Simulation summary

A 2D sheet of Bi2SeTe2 (+2% in-plane uniaxial strain perpendicular to the shortest lattice vector) was studied in HSE06@PBE, where its calculated band gap equals 1.40 eV.